Simulation summary

Task: estimate the r²SCAN on r²SCAN+rVV10 geometries result for a C atom (bonded to 3 H and C; one of 6 alike) of intact adsorbed SiH2(NHtBu)2 on dried amorphous SiO2, with strained, exposed Si and 1.4 free OH per nm² (coverage 0.69 per nm²) (remark: one small patch, and a learned potential made the glass; the surface is metastable, as it has a lower form).
Answer: Bader charge on C in the ground state 0.00 e, Bader charge on core-ionised C, counting the hole's positive charge -1.12 e, change in adsorbate Bader electron population from the ground state to the core-hole state (overestimates electron transfer) 0.08 and spread of initial-state C 1s binding-energy shifts over like sites (maximum minus minimum) 0.71 eV